Computed values

Compound	Space group	System	Functional	Result
CoNi4	I4/m	(110) surface plane, 7.8 Å slab	TM	WF 4.52 eV
Cd2Si2As3P	C2	-	PET-OMAD-S (machine-learned potential)	formation energy per atom -0.12 eV/atom
NbRh	P2/m	(001) surface plane, 11.3 Å slab	GGA-PBEsol	WF 4.40 eV
TaNbIn	I4mm	(100) surface, 8.7 Å film	GGA-PBEsol	WF 3.85 eV